* α-cristobalite SiO₂(101) at a hydroxyl coverage of 4.9 nm⁻² (one OH per silanol Si), reaction O-Al(iBu)2* + H2O → O-Al(iBu)(OH)* + isobutane (co-reactant's ligand exchange; following O-H* + Al(iBu)3 → O-Al(iBu)2* + isobutane; the grafted Al is bonded to one O and one OH of the surface), 1.63 nm² supercell: RPBE//r²SCAN+rVV10 (remark: r2SCAN+rVV10 missed its lab check on barriers) activation barrier (from the adsorbed state) 0.72 eV, transition-state energy (relative to the separated reactants) 0.17 eV, reverse barrier (from the adsorbed products) 1.28 eV